Computed values

MnCoFe₄O₈ in F4̄3m; PBE+U (remark: doubtful: it includes the strain energy of another functional's geometry); formation energy referenced to the Fd3̄m phases of CoFe₂O₄ and MnFe₂O₄: 30.25 meV atom⁻¹